We ran r2SCAN meta-GGA on In2O3 (cubic, Ia-3) with a substitutional Nb content of 4.8×10²⁰/cm³ (1.56% of In lattice sites) (charge-neutral periodic doping, site bonded to 6 oxygen atoms, cell fixed to the undoped r2SCAN lattice, dopant site symmetry 2, no spin-orbit interaction) (remark: not checked against measurements) and found that its centroid of the lowest Nb d-derived conduction-band level above the VBM is 3.46 eV, its E_min(Nb d, CB) − E_VBM is 3.31 eV, its upper edge of the lowest Nb d-derived band in the conduction band, above the VBM is 3.60 eV, its filling of the lowest Nb d level in the conduction band is 0.0 % and its Nb-projected weight of the lowest Nb d state in the conduction band is 61 %.